First-principles data

In the lab, CdS (hexagonal, P63mc) at ambient pressure shows a density of 4.82 g/cm³ (298 K). GGA-PBEsol predicts that hexagonal CdS [No. 186] (pressure: 12 GPa) has a lattice constant a of 3.935 angstrom, a c lattice constant of 12.88 angstrom, a crystal density of 5.559 g/cm3 and a nearest-neighbor distance averaged over all atoms of 2.411 angstrom. GGA-PBEsol predicts that Sb2RuAlO6 [C2/m] (at 12 GPa) has a lattice constant a of 5.602 angstrom, a lattice constant b of 5.217 angstrom, a c lattice constant of 7.440 angstrom, a crystal density of 7.157 g/cm3 and a nearest-neighbor distance averaged over all atoms of 1.911 angstrom. GGA-PBEsol predicts that Cs2Sn2Br3I3 [Cmmm] (-1% uniaxial strain along [100]) has a lattice constant a of 11.84 angstrom, a lattice constant b of 12.36 angstrom, a c lattice constant of 5.744 angstrom, a crystal density of 4.439 g/cm3, a nearest-neighbor distance averaged over all atoms of 3.128 angstrom and a d_min(Cs–first shell) of 3.834 angstrom. GGA-PBE gives InGa6Sb7 [R3m] (-1% uniaxial strain along [11-20]) a lattice constant a of 4.440 angstrom, a c lattice constant of 76.21 angstrom, a crystal density of 5.340 g/cm3, a nearest-neighbor distance averaged over all atoms of 2.699 angstrom, a d_min(Ga–first shell) of 2.684 angstrom and a maximum first-shell Ga–neighbour separation r_max of 2.709 angstrom. r2SCAN meta-GGA gives Ca2TiSnO6 [P4/mmm] (at 6 GPa) a lattice constant a of 3.910 angstrom, a c lattice constant of 7.790 angstrom, a crystal density of 4.779 g/cm3, a nearest-neighbor distance averaged over all atoms of 2.081 angstrom, a d_min(Sn–first shell) of 1.955 angstrom and a maximum first-shell Sn–neighbour separation r_max of 2.012 angstrom. GGA-PBE predicts that tetragonal Cu6PtGa [No. 123] ((110) biaxial strain, ε = -2%) has a lattice constant a of 3.766 angstrom, a c lattice constant of 7.173 angstrom, a crystal density of 10.55 g/cm3, a nearest-neighbor distance averaged over all atoms of 2.587 angstrom, a d_min(Pt–first shell) of 2.606 angstrom and a maximum first-shell Pt–neighbour separation r_max of 2.719 angstrom. As measured, unstrained Nb5Ge3 (W5Si3 type, I4/mcm) has a = 10.146, c = 5.136 Å and a density of 8.55 g/cm³ (X-ray density). GGA-PBE predicts that Nb5Ge3 [I4/mcm] (-1.5% biaxial strain in the (110) plane) has a lattice constant a of 6.689 angstrom, a c lattice constant of 11.88 angstrom, a crystal density of 8.532 g/cm3, a nearest-neighbor distance averaged over all atoms of 2.622 angstrom, a d_min(Ge–first shell) of 2.540 angstrom and a maximum first-shell Ge–neighbour separation r_max of 2.970 angstrom. PBE+D3(BJ) predicts that hexagonal InVTe4 [No. 187] (ferromagnetic order) has a lattice constant a of 3.822 angstrom, a c lattice constant of 12.74 angstrom, a crystal density of 6.963 g/cm3 and a nearest-neighbor distance averaged over all atoms of 2.850 angstrom. GGA-PBE predicts that monoclinic ordered NiGe0.25Si0.75 [No. 6] ((001) biaxial strain, ε = +1.6%) has a lattice constant a of 5.334 angstrom, a lattice constant b of 3.429 angstrom, a c lattice constant of 5.596 angstrom, a crystal density of 6.354 g/cm3, a nearest-neighbor distance averaged over all atoms of 2.314 angstrom and a d_min(Si–first shell) of 2.290 angstrom. r2SCAN meta-GGA gives TiV2NbSi8 [Pmm2] (-2% biaxial strain in the (001) plane) a lattice constant a of 3.394 angstrom, a lattice constant b of 3.484 angstrom, a c lattice constant of 13.62 angstrom, a crystal density of 4.819 g/cm3, a nearest-neighbor distance averaged over all atoms of 2.440 angstrom and a d_min(Si–first shell) of 2.360 angstrom. PBE+U gives orthorhombic Eu2Cu3P2As2 [No. 72] a lattice constant a of 9.867 angstrom, a lattice constant b of 12.02 angstrom and a c lattice constant of 5.920 angstrom. GGA-PBEsol predicts that monoclinic BaCaMg4As4 [No. 10] has a lattice constant a of 7.378 angstrom, a lattice constant b of 4.404 angstrom, a c lattice constant of 7.629 angstrom, a crystal density of 3.847 g/cm3, a nearest-neighbor distance averaged over all atoms of 2.755 angstrom and an angle between the a and c axes of the conventional cell of 90.27 deg. GGA-PBE gives monoclinic ordered Sn0.25Ge0.5Si0.25 [No. 8] (R3m atomic arrangement with 75% mixed pairs) a lattice constant a of 13.92 angstrom, a lattice constant b of 4.177 angstrom, a c lattice constant of 7.236 angstrom, a crystal density of 4.681 g/cm3 and a nearest-neighbor distance averaged over all atoms of 2.529 angstrom. GGA-PBEsol gives orthorhombic Fe3Co4PtPd4 [No. 25] ((010) biaxial strain, ε = -0.75%) a lattice constant a of 3.681 angstrom, a lattice constant b of 3.745 angstrom, a c lattice constant of 10.89 angstrom, a crystal density of 11.33 g/cm3, a nearest-neighbor distance averaged over all atoms of 2.568 angstrom and a d_min(Pd–first shell) of 2.528 angstrom. GGA-PBEsol predicts that an isolated sheet of TiMoS4 has a lattice constant a of 3.186 angstrom, a lattice constant b of 5.614 angstrom, a nearest-neighbor distance averaged over all atoms of 2.393 angstrom and a separation of the outermost nuclei along the surface normal of 3.070 angstrom. GGA-PBEsol gives tetragonal YSc2InN4 [No. 99] a lattice constant a of 3.264 angstrom, a c lattice constant of 9.288 angstrom, a crystal density of 5.868 g/cm3, a nearest-neighbor distance averaged over all atoms of 2.223 angstrom, a d_min(Y–first shell) of 2.314 angstrom and a maximum first-shell Y–neighbour separation r_max of 2.424 angstrom.